DFT results

## Mo2 N3 Ti1 (P-6m2)
PBEsol results
enthalpy of formation: -0.98 eV atom⁻¹

## Al3 Ga1 N8 Sc4 (Pm), +2% uniaxial strain along [100]
PBEsol results
a: 6.188 Å
unit cell dimension b: 3.051 Å
unit-cell parameter c: 9.100 Å
D<sub>calc</sub>: 4.540 g/cm^3
mean distance to the closest neighbouring atom: 2.074 Å
minimum first-shell distance around Al: 1.976 Å